{"compound": "Ba2ZnCdSn2", "space_group": "C2/m", "method": "DFT-LDA", "remark": "doubtful: it includes the strain energy of another functional's geometry", "BaZnSn–BaCdSn mixing energy (P63/mmc endmembers as reference) [meV per atom]": 3.961}